Computed values

Within PET-OMAD-S (machine-learned potential), tetragonal ordered Mg2.5Cd0.5Zn2Sn (space group #139) (remark: doubtful: the cell and its end members may not have kept one structure) is found to have a ΔE_mix vs. P4/mmm Mg3Zn2Sn and P4/mmm Cd3Zn2Sn of -7.157 meV atom⁻¹.

tetragonal ordered Mg0.5Cd2.5Zn2Sn (space group #139) was studied in PET-OMAD-S (machine-learned potential) (remark: doubtful: the cell and its end members may not have kept one structure), where its ΔE_mix vs. P4/mmm Mg3Zn2Sn and P4/mmm Cd3Zn2Sn equals -4.110 meV atom⁻¹.